Computed values

Q: What does r²SCAN-D4/SMD//B3LYP-D4 give for the aqueous cleavage of the Ti-O bond of Ti(OH)3-OTi(OH)3 (a cluster model of TiO2) by H3PO4 (no further explicit waters, etchant at 1 mol/L, an alternative to the lowest path found, a path on which the metal first binds the new group) (remark: this method missed its lab check; the metal has fewer neighbors than in many solids, so may react far more easily than its film; the metal may hold too few waters; ωB97M-V's barriers on metals are below measured ones; forms with a further bridge, which can be much lower, were left out)?
A: The ΔG‡ at 25 °C (maximum rise in G from the reactants or any prior minimum) is 60.9 kJ/mol.

Q: What does r²SCAN+rVV10 give for the reaction O-SiHCl2* + H2 → O-SiH2Cl* + HCl (co-reactant's ligand exchange; following O-H* + SiHCl3 → O-SiHCl2* + HCl; the grafted Si is bonded to one O of the surface) on α-cristobalite SiO<sub>2</sub>(101) with a single-silanol surface concentration of 4.9 × 10¹⁴ cm⁻² (cell area 1.63 nm²)?
A: The zero-point correction to the barrier height measured from the adsorbed reactants is 0.05 eV, the zero-point energy of the transition state relative to that of the isolated reactants is 0.12 eV, the zero-point energy correction to the adsorption energy before reaction is 0.06 eV and the zero-point energy correction to the reaction energy (separated reactants to separated products) is 0.09 eV.

Task: estimate the HISS result for Au<sub>Si</sub> in beta-silicon carbide (overall spin moment 2 μB when the defect charge is +1, 3 μB when it is 0) (remark: such values missed their lab check).
Answer: structural relaxation energy of the q = +1 state from the atomic positions of the q = 0 state 0.24 eV, Huang–Rhys factor for lattice relaxation after the charge-state change 0 → +1, evaluated in charge state +1 3.5, effective phonon energy ħΩ in charge state +1, along the +1/0 configuration coordinate 58 meV, structural relaxation energy of the q = 0 state from the atomic positions of the q = +1 state 0.26 eV, Huang–Rhys factor for lattice relaxation after the charge-state change +1 → 0, evaluated in charge state 0 3.5 and effective phonon energy ħΩ in charge state 0, along the +1/0 configuration coordinate 62 meV

Task: estimate the DFT-r2SCAN result for a Ga atom (bonded to 4 O; 3.36 Å from the defect) at an O vacancy holding one H (charge -1; as H on metal; the missing O was bonded to 2 Ga and 1 Zn; nearest metals Ga at 1.4 Å, Ga at 2.0 Å, Zn at 2.0 Å, Ga at 3.3 Å and Ga at 3.5 Å) in amorphous GaZnO_x (Ga/Zn = 1/1) (remark: such values missed their lab check; a learned potential made the glass; metals trap two of the electrons; includes a lasting rearrangement of the glass).
Answer: ⁷¹Ga quadrupole coupling constant (C_Q) 18.7 MHz and quadrupole asymmetry parameter η 0.48